[HSE06 on r²SCAN geometries] amorphous Ga-Zn-O with Ga:Zn = 1:2, O atom (neighbours Zn at 1.90 Å (which has 3 O), Zn at 1.97 Å (4 O), Ga at 2.07 Å (4 O), Zn at 2.11 Å (4 O); 2.58 Å from the defect) at an O vacancy (charge +1; the missing O was bonded to 1 Ga and 3 Zn; nearest metals Ga at 2.0 Å, Zn at 2.1 Å, Zn at 2.3 Å, Zn at 2.4 Å and Zn at 3.5 Å) (remark: not checked against measurements; a learned potential made the glass; this form is never the stable one in HSE06): ¹⁷O isotropic hfcc = -100 MHz, principal ¹⁷O HFCC (smallest in magnitude) = -90.0 MHz, intermediate-magnitude principal value of the ¹⁷O hyperfine tensor = -90.0 MHz, ¹⁷O hyperfine principal value (largest in magnitude) = -119 MHz
[LAK on r²SCAN geometries] In-Ga-Zn oxide (amorphous, 1:3:2 metal atomic ratio), O atom (neighbours Ga at 1.86 Å (which has 4 O), Ga at 1.88 Å (3 O), Zn at 1.97 Å (4 O); 2.87 Å from the defect) at an O vacancy (charge +1; the missing O was bonded to 2 Ga and 1 Zn; nearest metals Ga at 1.7 Å, Zn at 2.9 Å, Ga at 3.0 Å, Ga at 3.1 Å and Ga at 3.3 Å) (remark: not checked against measurements; a learned potential made the glass; this form is never the stable one in HSE06): ¹⁷O isotropic hfcc = -80.0 MHz, principal ¹⁷O HFCC (smallest in magnitude) = -69.0 MHz, intermediate-magnitude principal value of the ¹⁷O hyperfine tensor = -69.0 MHz, ¹⁷O hyperfine principal value (largest in magnitude) = -102 MHz
[HSE06 on r²SCAN geometries] amorphous In-Ga-O with In:Ga = 1:2, O atom (neighbours Ga at 1.97 Å (which has 4 O), Ga at 2.02 Å (5 O), In at 2.17 Å (6 O), Ga at 2.24 Å (4 O); 2.66 Å from the defect) at an O vacancy (charge +1; the missing O was bonded to 3 Ga; nearest metals Ga at 1.6 Å, Ga at 1.9 Å, Ga at 2.2 Å, In at 3.2 Å and Ga at 3.7 Å) (remark: not checked against measurements; a learned potential made the glass; this form is never the stable one in HSE06): ¹⁷O isotropic hfcc = -116 MHz, principal ¹⁷O HFCC (smallest in magnitude) = -96.0 MHz, intermediate-magnitude principal value of the ¹⁷O hyperfine tensor = -96.0 MHz, ¹⁷O hyperfine principal value (largest in magnitude) = -156 MHz
[HSE06 on r²SCAN geometries] amorphous Ga-Zn-O with Ga:Zn = 5:1, O atom (neighbours Ga at 1.86 Å (which has 5 O), Zn at 1.89 Å (3 O), Zn at 1.99 Å (4 O), Zn at 2.40 Å (4 O); 2.38 Å from the defect) at an O vacancy holding two H (charge +1; as two H on metals; the missing O was bonded to 2 Ga and 2 Zn; nearest metals Ga at 2.0 Å, Zn at 2.0 Å, Zn at 2.3 Å, Ga at 2.4 Å and Ga at 3.3 Å) (remark: a learned potential made the glass; this form is never the stable one in HSE06): ¹⁷O isotropic hfcc = -27.0 MHz, principal ¹⁷O HFCC (smallest in magnitude) = 6.0 MHz, intermediate-magnitude principal value of the ¹⁷O hyperfine tensor = 6.0 MHz, ¹⁷O hyperfine principal value (largest in magnitude) = -94.0 MHz
[LAK on r²SCAN geometries] amorphous In-Ga-Zn oxide (In:Ga:Zn = 1:1:4), O atom (neighbours Ga at 1.82 Å (which has 4 O), Zn at 1.96 Å (3 O), In at 2.15 Å (5 O); 2.82 Å from the defect) at interstitial H (charge 0; as H on metal; nearest metals Zn at 1.7 Å, Zn at 1.7 Å, Zn at 3.3 Å, Ga at 3.4 Å and In at 3.5 Å) (remark: a learned potential made the glass; the structure isn't a minimum in HSE06; this form is never the stable one in HSE06): ¹⁷O isotropic hfcc = -10.1 MHz, principal ¹⁷O HFCC (smallest in magnitude) = -0.5 MHz, intermediate-magnitude principal value of the ¹⁷O hyperfine tensor = -0.7 MHz, ¹⁷O hyperfine principal value (largest in magnitude) = -29.2 MHz
[LAK on r²SCAN geometries] amorphous form of Ga2O3, O atom (neighbours Ga at 1.84 Å (which has 4 O), Ga at 1.91 Å (3 O), Ga at 1.91 Å (5 O); 2.94 Å from the defect) at an O vacancy (charge +1; the missing O was bonded to 3 Ga; nearest metals Ga at 1.7 Å, Ga at 2.3 Å, Ga at 3.1 Å, Ga at 3.3 Å and Ga at 3.6 Å) (remark: not checked against measurements; a learned potential made the glass; this form is never the stable one in HSE06): ¹⁷O isotropic hfcc = -62.3 MHz, principal ¹⁷O HFCC (smallest in magnitude) = -52.4 MHz, intermediate-magnitude principal value of the ¹⁷O hyperfine tensor = -52.5 MHz, ¹⁷O hyperfine principal value (largest in magnitude) = -82.0 MHz
[r2SCAN] low-density amorphous InGaZnO4 (4.75 g/cm³), O atom (neighbours Zn at 1.90 Å (which has 4 O), In at 2.05 Å (4 O), In at 2.10 Å (5 O); 2.63 Å from the defect) at interstitial H (charge 0; as H on metal; nearest metals In at 1.8 Å, Ga at 3.0 Å, Ga at 3.6 Å, Zn at 3.6 Å and Zn at 4.3 Å) (remark: a learned potential made the glass; the structure isn't a minimum in HSE06; this form is never the stable one in HSE06): ¹⁷O isotropic hfcc = -29.2 MHz, principal ¹⁷O HFCC (smallest in magnitude) = -0.6 MHz, intermediate-magnitude principal value of the ¹⁷O hyperfine tensor = -1.5 MHz, ¹⁷O hyperfine principal value (largest in magnitude) = -85.6 MHz
[HSE06 on r²SCAN geometries] In-Ga-Zn oxide (amorphous, 10:1:1 metal atomic ratio), O atom (neighbours In at 2.09 Å (which has 3 O), In at 2.20 Å (5 O), In at 2.27 Å (6 O), In at 2.31 Å (6 O); 3.32 Å from the defect) at an O vacancy (charge +1; the missing O was bonded to 3 In; nearest metals In at 1.7 Å, In at 2.1 Å, In at 2.7 Å, In at 3.0 Å and In at 3.5 Å) (remark: not checked against measurements; a learned potential made the glass; the structure isn't a minimum in HSE06; this form is never the stable one in HSE06): ¹⁷O isotropic hfcc = -35.6 MHz, principal ¹⁷O HFCC (smallest in magnitude) = -23.8 MHz, intermediate-magnitude principal value of the ¹⁷O hyperfine tensor = -24.1 MHz, ¹⁷O hyperfine principal value (largest in magnitude) = -58.9 MHz
[r2SCAN] amorphous In-Zn-O with In:Zn = 1:2, O atom (neighbours Zn at 1.91 Å (which has 4 O), Zn at 2.00 Å (4 O), In at 2.21 Å (6 O), In at 2.48 Å (7 O); 2.75 Å from the defect) with the most spin in its sphere at interstitial H (charge 0; as H on metal; nearest metals Zn at 1.7 Å, Zn at 1.8 Å, Zn at 2.9 Å, In at 3.1 Å and Zn at 3.2 Å) (remark: a learned potential made the glass; this form is never the stable one in HSE06): ¹⁷O isotropic hfcc = -32.6 MHz, principal ¹⁷O HFCC (smallest in magnitude) = -2.2 MHz, intermediate-magnitude principal value of the ¹⁷O hyperfine tensor = -2.7 MHz, ¹⁷O hyperfine principal value (largest in magnitude) = -92.9 MHz
[HSE06 on r²SCAN geometries] amorphous In-Ga-O with In:Ga = 1:5, O atom (neighbours Ga at 1.86 Å (which has 4 O), Ga at 1.89 Å (5 O), Ga at 1.89 Å (4 O); H at 2.23 Å; 2.23 Å from the defect) at interstitial H (charge 0; as H on metal; nearest metals Ga at 2.1 Å, Ga at 2.1 Å, Ga at 2.6 Å, Ga at 3.0 Å and Ga at 3.1 Å) (remark: a learned potential made the glass; this form is never the stable one in HSE06): ¹⁷O isotropic hfcc = -31.0 MHz, principal ¹⁷O HFCC (smallest in magnitude) = -18.0 MHz, intermediate-magnitude principal value of the ¹⁷O hyperfine tensor = -18.5 MHz, ¹⁷O hyperfine principal value (largest in magnitude) = -56.5 MHz
[LAK on r²SCAN geometries] In-Ga-Zn oxide (amorphous, 1:4:1 metal atomic ratio), O atom (neighbours Ga at 1.81 Å (which has 3 O), Ga at 2.09 Å (5 O), In at 2.09 Å (5 O); 3.63 Å from the defect) at interstitial H (charge 0; as a hydroxyl; nearest metals Ga at 2.1 Å, Ga at 2.4 Å, Zn at 2.4 Å, Ga at 2.6 Å and Ga at 3.3 Å) (remark: not checked against measurements; a learned potential made the glass; it may ionize in a larger cell; this form is never the stable one in HSE06): ¹⁷O isotropic hfcc = -50.6 MHz, principal ¹⁷O HFCC (smallest in magnitude) = -35.5 MHz, intermediate-magnitude principal value of the ¹⁷O hyperfine tensor = -36.2 MHz, ¹⁷O hyperfine principal value (largest in magnitude) = -80.0 MHz
[r2SCAN] amorphous In-Zn-O with In:Zn = 1:1, O atom (neighbours Zn at 1.94 Å (which has 4 O), In at 2.05 Å (4 O), In at 2.15 Å (6 O), Zn at 2.42 Å (5 O); 2.96 Å from the defect) at an O vacancy (charge +1; the missing O was bonded to 3 In; nearest metals In at 2.2 Å, In at 2.2 Å, In at 2.4 Å, Zn at 3.2 Å and Zn at 3.4 Å) (remark: not checked against measurements; a learned potential made the glass; it may ionize in a larger cell; this form is never the stable one in HSE06): ¹⁷O isotropic hfcc = -56.1 MHz, principal ¹⁷O HFCC (smallest in magnitude) = -47.3 MHz, intermediate-magnitude principal value of the ¹⁷O hyperfine tensor = -47.5 MHz, ¹⁷O hyperfine principal value (largest in magnitude) = -73.4 MHz
[LAK on r²SCAN geometries] amorphous In-Zn oxide (In:Zn = 1:5), O atom (neighbours Zn at 1.93 Å (which has 4 O), In at 2.09 Å (5 O), In at 2.13 Å (4 O), Zn at 2.35 Å (5 O); 3.63 Å from the defect) at an O vacancy holding one H (charge 0; as H on metal; the missing O was bonded to 2 In and 1 Zn; nearest metals In at 2.3 Å, Zn at 2.5 Å, Zn at 2.6 Å, In at 2.7 Å and In at 2.8 Å) (remark: not checked against measurements; a learned potential made the glass; the structure isn't a minimum in HSE06; this form is never the stable one in HSE06): ¹⁷O isotropic hfcc = -42.9 MHz, principal ¹⁷O HFCC (smallest in magnitude) = -33.6 MHz, intermediate-magnitude principal value of the ¹⁷O hyperfine tensor = -33.8 MHz, ¹⁷O hyperfine principal value (largest in magnitude) = -61.3 MHz
[r2SCAN] amorphous Ga-Zn-O with Ga:Zn = 1:5, O atom (neighbours Zn at 1.91 Å (which has 4 O), Zn at 1.97 Å (4 O), Zn at 1.99 Å (4 O), Zn at 2.00 Å (4 O); 2.66 Å from the defect) at interstitial H (charge 0; as H on metal; nearest metals Zn at 1.8 Å, Zn at 1.8 Å, Zn at 2.6 Å, Zn at 2.7 Å and Zn at 3.1 Å) (remark: a learned potential made the glass; the structure isn't a minimum in HSE06; this form is never the stable one in HSE06): ¹⁷O isotropic hfcc = -15.0 MHz, principal ¹⁷O HFCC (smallest in magnitude) = -2.6 MHz, intermediate-magnitude principal value of the ¹⁷O hyperfine tensor = -2.8 MHz, ¹⁷O hyperfine principal value (largest in magnitude) = -39.7 MHz
[r2SCAN] amorphous Ga-Zn-O with Ga:Zn = 1:1, O atom (neighbours Ga at 1.91 Å (which has 4 O), Ga at 1.93 Å (4 O), Zn at 2.07 Å (4 O), Zn at 2.24 Å (4 O); 2.84 Å from the defect) at an O vacancy (charge +1; the missing O was bonded to 1 Ga and 3 Zn; nearest metals Zn at 1.6 Å, Zn at 1.7 Å, Zn at 2.4 Å, Ga at 3.1 Å and Ga at 3.3 Å) (remark: not checked against measurements; a learned potential made the glass; this form is never the stable one in HSE06): ¹⁷O isotropic hfcc = -35.1 MHz, principal ¹⁷O HFCC (smallest in magnitude) = -29.0 MHz, intermediate-magnitude principal value of the ¹⁷O hyperfine tensor = -29.1 MHz, ¹⁷O hyperfine principal value (largest in magnitude) = -47.1 MHz
[r2SCAN] amorphous Ga-Zn-O with Ga:Zn = 2:1, O atom (neighbours Ga at 1.81 Å (which has 4 O), Zn at 1.88 Å (4 O), Ga at 1.88 Å (3 O); 2.51 Å from the defect) at an O vacancy holding one H (charge 0; as H on metal; the missing O was bonded to 2 Ga and 2 Zn; nearest metals Ga at 1.9 Å, Zn at 2.1 Å, Ga at 2.1 Å, Zn at 3.2 Å and Ga at 3.2 Å) (remark: not checked against measurements; a learned potential made the glass; this form is never the stable one in HSE06): ¹⁷O isotropic hfcc = -21.8 MHz, principal ¹⁷O HFCC (smallest in magnitude) = -14.5 MHz, intermediate-magnitude principal value of the ¹⁷O hyperfine tensor = -14.8 MHz, ¹⁷O hyperfine principal value (largest in magnitude) = -36.0 MHz
[r2SCAN] amorphous In-Zn-O with In:Zn = 2:1, O atom (neighbours In at 2.07 Å (which has 3 O), In at 2.09 Å (4 O), In at 2.20 Å (6 O); 2.14 Å from the defect) at an O vacancy (charge +1; the missing O was bonded to 2 In and 2 Zn; nearest metals In at 1.8 Å, Zn at 2.3 Å, Zn at 2.6 Å, In at 2.6 Å and Zn at 3.3 Å) (remark: not checked against measurements; a learned potential made the glass; it may ionize in a larger cell; this form is never the stable one in HSE06): ¹⁷O isotropic hfcc = -67.0 MHz, principal ¹⁷O HFCC (smallest in magnitude) = -52.0 MHz, intermediate-magnitude principal value of the ¹⁷O hyperfine tensor = -53.0 MHz, ¹⁷O hyperfine principal value (largest in magnitude) = -98.0 MHz
[HSE06 on r²SCAN geometries] amorphous In-Ga-Zn oxide (In:Ga:Zn = 1:2:1), O atom (neighbours Ga at 1.92 Å (which has 4 O), Ga at 1.94 Å (4 O), In at 2.34 Å (5 O), In at 2.38 Å (6 O); 3.14 Å from the defect) at an O vacancy holding two H (charge +1; as H2; the missing O was bonded to 1 In, 1 Ga and 1 Zn; nearest metals Ga at 2.0 Å, Zn at 2.0 Å, In at 2.9 Å, Ga at 3.1 Å and Ga at 3.2 Å) (remark: not checked against measurements; a learned potential made the glass; this form is never the stable one in HSE06): ¹⁷O isotropic hfcc = -31.2 MHz, principal ¹⁷O HFCC (smallest in magnitude) = -21.6 MHz, intermediate-magnitude principal value of the ¹⁷O hyperfine tensor = -21.8 MHz, ¹⁷O hyperfine principal value (largest in magnitude) = -50.2 MHz
[HSE06 on r²SCAN geometries] In-Ga-Zn oxide (amorphous, 4:2:3 metal atomic ratio), O atom (neighbours Zn at 1.90 Å (which has 4 O), In at 2.12 Å (5 O), In at 2.15 Å (5 O); 2.33 Å from the defect) at interstitial H (charge 0; as H on metal; nearest metals Zn at 1.7 Å, In at 2.4 Å, Zn at 3.0 Å, In at 3.2 Å and Zn at 3.2 Å) (remark: a learned potential made the glass; the structure isn't a minimum in HSE06; this form is never the stable one in HSE06): ¹⁷O isotropic hfcc = -51.0 MHz, principal ¹⁷O HFCC (smallest in magnitude) = -25.0 MHz, intermediate-magnitude principal value of the ¹⁷O hyperfine tensor = -25.0 MHz, ¹⁷O hyperfine principal value (largest in magnitude) = -103 MHz
[r2SCAN] In-Ga-Zn oxide (amorphous, 5:1:6 metal atomic ratio), O atom (neighbours Zn at 1.99 Å (which has 4 O), In at 2.09 Å (4 O), In at 2.19 Å (5 O), Zn at 2.24 Å (5 O); 2.83 Å from the defect) at an O vacancy (charge +1; the missing O was bonded to 2 In, 1 Ga and 1 Zn; nearest metals Ga at 1.8 Å, In at 2.0 Å, Zn at 2.4 Å, In at 2.7 Å and In at 3.6 Å) (remark: not checked against measurements; a learned potential made the glass; this form is never the stable one in HSE06): ¹⁷O isotropic hfcc = -26.7 MHz, principal ¹⁷O HFCC (smallest in magnitude) = -16.3 MHz, intermediate-magnitude principal value of the ¹⁷O hyperfine tensor = -16.4 MHz, ¹⁷O hyperfine principal value (largest in magnitude) = -47.3 MHz
[LAK on r²SCAN geometries] amorphous In-Ga-O with In:Ga = 2:1, O atom (neighbours Ga at 2.02 Å (which has 5 O), In at 2.05 Å (4 O), In at 2.10 Å (5 O); 2.67 Å from the defect) at an O vacancy (charge +1; the missing O was bonded to 4 In; nearest metals In at 1.9 Å, In at 2.1 Å, In at 2.3 Å, In at 2.5 Å and Ga at 3.4 Å) (remark: not checked against measurements; a learned potential made the glass; it may ionize in a larger cell; this form is never the stable one in HSE06): ¹⁷O isotropic hfcc = -61.7 MHz, principal ¹⁷O HFCC (smallest in magnitude) = -48.8 MHz, intermediate-magnitude principal value of the ¹⁷O hyperfine tensor = -48.9 MHz, ¹⁷O hyperfine principal value (largest in magnitude) = -87.3 MHz
[HSE06 on r²SCAN geometries] amorphous In-Zn-O with In:Zn = 5:1, O atom (neighbours Zn at 1.96 Å (which has 4 O), In at 2.14 Å (5 O), In at 2.20 Å (5 O), In at 2.30 Å (4 O); 4.06 Å from the defect) at an O vacancy (charge +1; the missing O was bonded to 3 In; nearest metals In at 2.3 Å, In at 2.4 Å, In at 2.8 Å, In at 3.0 Å and In at 3.2 Å) (remark: not checked against measurements; a learned potential made the glass; it may ionize in a larger cell; this form is never the stable one in HSE06): ¹⁷O isotropic hfcc = -68.6 MHz, principal ¹⁷O HFCC (smallest in magnitude) = -60.7 MHz, intermediate-magnitude principal value of the ¹⁷O hyperfine tensor = -61.2 MHz, ¹⁷O hyperfine principal value (largest in magnitude) = -83.8 MHz
[HSE06 on r²SCAN geometries] In-Ga-Zn oxide (amorphous, 4:1:1 metal atomic ratio), O atom (neighbours In at 2.12 Å (which has 5 O), In at 2.13 Å (5 O), In at 2.23 Å (6 O), In at 2.62 Å (6 O); 3.22 Å from the defect) at an O vacancy (charge +1; the missing O was bonded to 4 In; nearest metals In at 2.2 Å, In at 2.2 Å, In at 2.3 Å, In at 2.7 Å and In at 3.8 Å) (remark: not checked against measurements; a learned potential made the glass; it may ionize in a larger cell; this form is never the stable one in HSE06): ¹⁷O isotropic hfcc = -53.7 MHz, principal ¹⁷O HFCC (smallest in magnitude) = -47.0 MHz, intermediate-magnitude principal value of the ¹⁷O hyperfine tensor = -47.0 MHz, ¹⁷O hyperfine principal value (largest in magnitude) = -67.0 MHz
[LAK on r²SCAN geometries] amorphous In-Ga-O with In:Ga = 1:1, O atom (neighbours Ga at 1.87 Å (which has 4 O), In at 2.14 Å (5 O), In at 2.14 Å (4 O); 2.34 Å from the defect) at an O vacancy (charge +1; the missing O was bonded to 2 In and 1 Ga; nearest metals Ga at 1.7 Å, In at 1.9 Å, In at 2.7 Å, Ga at 3.1 Å and Ga at 3.3 Å) (remark: not checked against measurements; a learned potential made the glass; this form is never the stable one in HSE06): ¹⁷O isotropic hfcc = -48.4 MHz, principal ¹⁷O HFCC (smallest in magnitude) = -35.5 MHz, intermediate-magnitude principal value of the ¹⁷O hyperfine tensor = -35.8 MHz, ¹⁷O hyperfine principal value (largest in magnitude) = -73.8 MHz